DFT results

Crystal  Space group  System  Functional  Remark  Result
bare (0001) surface of α-Al₂O₃  -  C atom (in C3H9Si; bonded to 3 H and Si; C-Si 1.90 Å) of the adsorbed product of the step SiMe3Cl → SiMe3* + Cl*, surface concentration Γ = 0.73 nm⁻²  PBEsol ΔSCF on r2SCAN+rVV10 geometries  its lab check passed, but had no case like this; the product may have lower forms  C 1s XPS peak position on a binding-energy scale zeroed at the adsorbate-free surface's vacuum level and calibrated with one measured line 289.54 eV
indium gallium zinc oxide (InGaZnO₄)  P2/m  complex of a fluorine interstitial defect and a fluorine interstitial defect, Ga and Zn ordered in rows, charge -1, spin 1/2, about Cs symmetry, nucleus: In with 6 O at 2.15 to 2.24 Å, 4.58 Å from the atom with the most spin, mean of 2 alike  PBEsol on HSE06 geometries  this charge is never the stable one  quadrupolar coupling constant CQ of ¹¹⁵In 161 MHz; ∫(ρ↑ − ρ↓) dV over the atom's Voronoi cell 0.002 electrons
O penetration into Pd(100)  -  O coverage 1.6 atoms/nm², from the most stable surface site to the most stable subsurface site up to 2.15 Å deep  r2SCAN+rVV10 on rescaled rev-vdW-DF2 geometries  -  overall energy barrier without zero-point correction 1.34 eV
thermal ALD of molybdenum films on Mo(110) from MoO₂I₂, with (CH₃)₃CNH₂ as the second reactant  -  doses: 10 Pa for 2 s then 100 Pa for 10 s, with 5 s purges  a mean-field microkinetic model on r2SCAN+rVV10//rev-vdW-DF2 (worse than guessing on published processes)  this model missed its lab check; saturation is unsure, as dense layers rebuild the surface; no growth of Mo; that may be false, as this functional puts deposition too far uphill  net GPC (Mo, 200 °C) 0.00 atoms/nm²; net GPC (Mo, 300 °C) 0.00 atoms/nm²
CH3OH adsorbed on Rh(111) precovered with 9.9 CO per nm²  -  1.01 nm² cell  r2SCAN+rVV10//rev-vdW-DF2  the same calculation in rev-vdW-DF2 missed its lab check on clean surfaces; the slab's lower magnetic state isn't used  adsorption energy E_ads (negative = bound) -0.99 eV; E_ads − E_ads(clean surface), positive if weaker -0.16 eV
reaction Ti(CH3)2(Cp)* → Ti(CH3)2* + (Cp)* on Si-terminated C49-TiSi2(021) (axes a < c < b)  -  -  harmonic transition-state theory on optB88-vdW//rev-vdW-DF2  the same calculation in rev-vdW-DF2 missed its lab check on barriers; a bond is so stretched that an adsorbate may be little more than its pieces  log10 of the reverse rate constant in s⁻¹ at 300 °C, per site at unit coverages 4.4
H_i near the interfaces of the HfO₂/SiO₂/Si(001) stack  -  d = 0.7 Å into Si from interface 1, upper SiO₂/Si(001) face, 2-fold Si coordination for q = +1, 1-fold for q = -1  TASK  one site in one model; the same calculation in HSE06 missed its lab check  effective U for charge state 0 0.08 eV
gas-phase dissociative electron attachment e⁻ + MoO2(Me-amd)2 → MoO2(Me-amd) + Me-amd⁻  -  Me-amd: N,N'-dimethylacetamidinato  B2GP-PLYP-D3(BJ)//ωB97X-D3(BJ)  not checked against measurements  thermochemical threshold Eth(0 K) 1.47 eV
AlI3 adsorbed on Cu(111)  -  -  rev-vdW-DF2  -  ΔE_ZPE upon adsorption 0 eV; net QTAIM charge on the adsorbate 0.13 e; ΔΦ (after minus before adsorption) at one adsorbate per 0.9 nm² -0.04 eV; highest harmonic wavenumber of the adsorbate 383 1/cm
SiF₂ on clean Ru(0001)  -  intact molecule, surface coverage 0.99 nm^-2  vdW-DF2  -  shortest adsorbate–surface Si–Ru distance 2.43 Å
reaction in which H₂O₂ in water oxidizes the germanium–silicon bond of the SiGe model cluster GeH(SiH₃)F-SiH₃  -  with 3 extra water molecules treated explicitly, 1 mol L⁻¹ etchant, oxidation via a multistep mechanism  B3LYP-D4/C-PCM  this method missed its lab check; ωB97M-V's barriers for Ge and SiGe are far above those from measured etch rates  Gibbs free energy increase at 25 °C between the two points that define the ωB97M-V barrier 98.2 kJ mol⁻¹
acetylacetone (enol) adsorbed on α-quartz SiO2(0001) with 9.7 geminal silanols per nm²  -  intact molecule, surface coverage 0.70 nm^-2  RPA+rSE@PBEsol//r2SCAN+rVV10  the same calculation in CCSD(T)-corrected RPA+rSE missed its lab check  adsorption energy (negative if bound) -0.61 eV
Ni₂Al₃  P-3m1  aluminum-on-nickel antisite  LAK + defect scattering theory  not checked against measurements  Tr(Δρ0)/(3c) (c → 0) 6.54 μΩ cm per at.%
isolated Y atom on suspended pristine graphene  -  in its adsorbed configuration  r2SCAN+rVV10  -  Bader effective charge of Y, positive for electron loss 1.02 e; shortest Y-C distance 2.56 Å
removal of one neutral bromine atom from GeCl₂Br₂⁺ in vacuum to leave GeCl₂Br⁺  -  -  ωB97M-V//ωB97X-D3(BJ)  not checked against measurements  fragmentation energy at 0 K 0.91 eV
gas-phase dissociation MoO2Cl(NMe2)⁻ → MoO2Cl⁻ + NMe2  -  -  ωB97M-V//ωB97X-D3(BJ)  not checked against measurements; a ground state's spin is unsure  fragmentation energy at 0 K 2.77 eV
the gas-phase dissociative ionization e⁻ + Hnacnac → CH3NC(CH3)CHC(CH3)NH⁺ (rearranged) + CH3 + 2 e⁻  -  parent molecule: N,N'-dimethyl-2,4-pentanediimine (enamine)  r2SCAN-D4//ωB97X-D3(BJ)  -  thermochemical threshold Eth(0 K) 7.66 eV
Ga-Zn-O in the amorphous phase (Ga:Zn at. ratio 1:5)  -  O atom (bonded to 1 Ga and 2 Zn; 2.40 Å from the defect) at interstitial H (charge -1; as a hydroxyl; nearest metals Zn at 2.4 Å, Zn at 2.4 Å, Zn at 2.4 Å, Ga at 2.9 Å and Zn at 2.9 Å)  LAK on r2SCAN geometries  such values missed their lab check; a learned potential made the glass; metals trap two of the electrons, and in HSE06 such forms are almost never as stable as charge +1  electric quadrupole coupling constant C_Q of the O-17 nucleus 4.35 MHz
gaseous TiMe2  -  name: dimethyltitanium  ωB97M-V without VV10//ωB97X-D3(BJ)  not checked against measurements  mean static electronic polarisability 12.8 Å3
Ta in place of one W atom in the top plane of the W(100) surface  -  -  r2SCAN+rVV10 on rescaled rev-vdW-DF2 geometries  the same calculation in rev-vdW-DF2 missed its lab check on pure metals; a whole plane shifted sideways, so it may depend on the slab's size  substitutional energy of Ta at the W site (μ_Ta and μ_W from the pure solids) -0.76 eV; ΔE_seg (this site minus the equivalent site at 4.6 Å depth) -0.46 eV
4H-SiC  P63mc  Cl on C's site, 4H polytype, charge +2, spin 1/2, on the hexagonal site of C, about Cs symmetry, nucleus: Si with 4 C at 1.87 to 1.90 Å, 3.15 Å from the atom with the most spin, mean of 2 alike  DD-PBE0 on HSE06 geometries  the isotropic part lacks core polarization  A_iso(²⁹Si) -21.5 MHz; ²⁹Si dipolar hyperfine coupling T (A∥ = a_iso + 2T) -1.42 MHz
LaRh  Cmcm  structure optimized with r2SCAN, axes chosen so that b > c > a  r2SCAN + Boltzmann transport with a constant relaxation time  this method missed its lab check on Hall coefficients for a constant mean free path  ordinary RH (B ∥ a, B → 0, 295 K) -5.25 ×10⁻¹⁰ m³/C; weak-field ordinary Hall coefficient at 295 K with the magnetic field along the b axis 9.04 ×10⁻¹⁰ m³/C; weak-field ordinary Hall constant at 295 K for a c-axis field (positive if hole-like) -26.7 ×10⁻¹⁰ m³/C; direction-averaged ordinary low-field Hall coefficient RH at 295 K (negative for electrons) -7.62 ×10⁻¹⁰ m³/C
MoO(NH₃)Cl₄*-to-MoO(HCl)(NH₂)Cl₃* conversion on Mo/N-terminated beta-Mo₂N(001)  -  -  harmonic transition-state theory on rev-vdW-DF2  this method missed its lab check on barriers  200 °C forward rate constant, log10(k/s⁻¹) -5.2; 300 °C forward rate constant, log10(k/s⁻¹) -2.4; 400 °C forward rate constant, log10(k/s⁻¹) -0.3
Al–H bond cleavage AlH* → Al* + H* on the Al/Ni-terminated (110) face of NiAl  -  -  rev-vdW-DF2  -  Al–H distance in the transition state, breaking bond 2.43 Å; ν_imag of the transition state (magnitude, slab frozen) 179 1/cm; net charge on the adsorbate at the saddle point (Bader partitioning) 0.29 e; ΔE_ZPE‡ for the forward reaction -0.04 eV
SnH₂⁻ formation through loss of neutral NH₃ in DEA to gaseous SnH₂(NH₃)  -  -  PBE0-D3(BJ)//ωB97X-D3(BJ)  not checked against measurements  thermochemical threshold Eth(0 K) -0.39 eV
diamond-cubic germanium  -  divacancy, at the measured lattice, charge -1, spin 1/2, about Cs symmetry, nucleus: Ge with 3 Ge at 2.48 to 2.50 Å, 3.42 Å from the atom with the most spin  HSE06  this charge is never the stable one; may be spin-contaminated; the isotropic part lacks core polarization  germanium-73 hyperfine tensor eigenvalue closest to zero -133 MHz; intermediate-magnitude principal value of the ⁷³Ge hyperfine tensor -133 MHz; largest-magnitude principal value of the ⁷³Ge hyperfine tensor -156 MHz
gas-phase reaction V(tBu)4 → VH(tBu)3 + Me2C=CH2  -  -  PBE0-D3(BJ)  not checked against measurements  ΔH^‡(298 K), single step 141.1 kJ mol⁻¹; ΔS‡ (298 K, 1 bar), one step -12 J/(mol K)
gas-phase reaction HfCl4(SMe2) → HfCl4 + Me2S  -  -  ωB97M-V//PBE0-D3(BJ)  not checked against measurements  bond strength as the dissociation enthalpy at T = 298 K 74.9 kJ mol⁻¹; ΔrG (298 K, 1 bar) 29 kJ mol⁻¹; ΔrG (500 K, 1 bar) -3 kJ mol⁻¹; ΔrG (700 K, 1 bar) -34 kJ mol⁻¹
amorphous HfO₂ with 6.7 OH per 100 Å² of surface  -  reaction Ru(tmm)(CO)3 → Ru(tmm)(CO)2* + CO (Ru(tmm)(CO)3 = tricarbonyl(trimethylenemethane)ruthenium), 1.19 nm² supercell, gas pressure 10 Pa  transition-state theory on optB88-vdW//r2SCAN+rVV10  not checked against measurements; one patch of a glass that a learned potential made; with estimated vibrations  Ea for desorption of the gaseous product (Arrhenius, 250 °C) 0.36 eV; 250 °C desorption rate constant of the gaseous product, as log10(k/s⁻¹) 10.5
gas-phase reaction ZnCl(hmds) → ZnCl + hmds  -  hmds: bis(trimethylsilyl)amido  a collision-limit estimate on ωB97M-V//PBE0-D3(BJ)  not checked against measurements; unsure, as CCSD(T) disagrees  upper-bound log10 k(p→∞) at 200 °C, with k in s⁻¹ -22.6; upper-bound log10 k(p→∞) at 300 °C, with k in s⁻¹ -15.3; upper-bound log10 k(p→∞) at 400 °C, with k in s⁻¹ -10.1
Co* on Co/Si-terminated CoSi₂(110)  -  cell cross-section 1.21 nm^2  optB88-vdW//rev-vdW-DF2  not checked against measurements; lies above a mixture of thinner and denser layers in rev-vdW-DF2  integral formation energy per adsorbate at 7.4 nm⁻², Co(s) reference -0.22 eV; integral formation energy per adsorbate at 12.4 nm⁻², Co(s) reference 0.19 eV
the gas-phase reaction MoO2Br2 + cyclo[CH2SiH2CH2SiH2] → MoO2(CH2SiH2CH2SiH2Br)Br  -  second reactant: a molecular model of a carbosilane ring of two Si; surface modeled: a low-k organosilicate  PW6B95-D3(BJ)//ωB97X-D3(BJ)  not checked against measurements; the new group bends back onto the metal, which a surface may not allow  heat of reaction ΔH at 298 K -66.9 kJ mol⁻¹